Simulation summary

We ran ωB97X-D3(BJ) on gaseous Rh(hfac)(CO)2 (name: dicarbonyl(hexafluoroacetylacetonato)rhodium) and found that its Rh partial atomic charge (Hirshfeld) is 0.25 e, its Hirshfeld charge on the hexafluoroacetylacetonato ligand is -0.31 e and its Hirshfeld group charge per coordinated carbonyl is 0.03 e.
We ran ωB97X-D3(BJ) on gaseous Rh(allyl)2 (name: bis(allyl)rhodium) and found that its Rh partial atomic charge (Hirshfeld) is 0.30 e, its Hirshfeld charge on each allyl ligand is -0.15 e, its Hirshfeld N_α − N_β for the Rh atom is 0.81 and its Hirshfeld spin population on each allyl ligand is 0.10.
When gaseous Rh(allyl)3⁺ (doublet, cation of: tris(allyl)rhodium) is calculated with ωB97X-D3(BJ), the Rh partial atomic charge (Hirshfeld) is 0.44 e, the least positive Hirshfeld charge on one allyl ligand is 0.18 e, the most positive Hirshfeld charge on one allyl ligand is 0.20 e, the Hirshfeld N_α − N_β for the Rh atom is 0.29, the lowest Hirshfeld spin population on one allyl ligand is 0.11 and the highest Hirshfeld spin population on one allyl ligand is 0.41.
When gaseous Rh(MeCp)(CO)2⁺ (doublet, cation of: dicarbonyl(methylcyclopentadienyl)rhodium) is calculated with ωB97X-D3(BJ), the Rh partial atomic charge (Hirshfeld) is 0.37 e, the total Hirshfeld charge of the CH₃C₅H₄ fragment is 0.40 e, the Hirshfeld group charge per coordinated carbonyl is 0.12 e, the Hirshfeld N_α − N_β for the Rh atom is 0.53, the Hirshfeld spin population of the methylcyclopentadienyl group is 0.36 and the net spin population on each carbon monoxide ligand by Hirshfeld partitioning is 0.06.
When gaseous Rh(CO)(NO)⁻ (doublet, anion of: carbonyl(nitrosyl)rhodium) is calculated with ωB97X-D3(BJ), the Rh partial atomic charge (Hirshfeld) is -0.16 e, the charge on the carbonyl ligand from Hirshfeld population analysis is -0.39 e, the Hirshfeld charge on the nitrosyl ligand is -0.45 e, the Hirshfeld N_α − N_β for the Rh atom is -0.28, the integrated spin density on the CO ligand (Hirshfeld partitioning) is 0.10 and the Hirshfeld spin population on the nitrosyl ligand is 1.18.
We ran ωB97X-D3(BJ) on gaseous Rh(PH3)⁺ (triplet, cation of: (phosphine)rhodium) and found that its Rh partial atomic charge (Hirshfeld) is 0.61 e, its Hirshfeld charge on PH3 is 0.39 e, its Hirshfeld N_α − N_β for the Rh atom is 1.92 and its Hirshfeld spin on the phosphine ligand is 0.08.
When gaseous Rh(EtCp)(CO)2 (name: dicarbonyl(ethylcyclopentadienyl)rhodium) is calculated with ωB97X-D3(BJ), the Rh partial atomic charge (Hirshfeld) is 0.21 e, the Hirshfeld charge of the ethylcyclopentadienyl group is -0.07 e and the Hirshfeld group charge per coordinated carbonyl is -0.07 e.
When gaseous Rh(iPr-amd)(CO)2 (name: dicarbonyl(N,N'-diisopropylacetamidinato)rhodium) is calculated with ωB97X-D3(BJ), the Rh partial atomic charge (Hirshfeld) is 0.22 e, the Hirshfeld charge on the N,N'-diisopropylacetamidinato ligand is -0.12 e and the Hirshfeld group charge per coordinated carbonyl is -0.05 e.
When gaseous Rh(CO)3⁻ (singlet, anion of: tricarbonylrhodium) is calculated with ωB97X-D3(BJ), the Rh partial atomic charge (Hirshfeld) is -0.09 e and the Hirshfeld group charge per coordinated carbonyl is -0.30 e.
We ran ωB97X-D3(BJ) on gaseous Rh(CO)(PMe3) (name: carbonyl(trimethylphosphine)rhodium) and found that its Rh partial atomic charge (Hirshfeld) is -0.10 e, its charge on the carbonyl ligand from Hirshfeld population analysis is -0.11 e, its Hirshfeld charge on the trimethylphosphine ligand is 0.21 e, its Hirshfeld N_α − N_β for the Rh atom is 1.02, its integrated spin density on the CO ligand (Hirshfeld partitioning) is -0.03 and its net spin population on the trimethylphosphane ligand from Hirshfeld partitioning is 0.01.
When gaseous RhMe3⁺ (doublet, cation of: trimethylrhodium) is calculated with ωB97X-D3(BJ), the Rh partial atomic charge (Hirshfeld) is 0.70 e, the sum of Hirshfeld atomic charges within each CH3 ligand is 0.10 e, the Hirshfeld N_α − N_β for the Rh atom is 0.92 and the Hirshfeld spin on each CH₃ ligand is 0.03.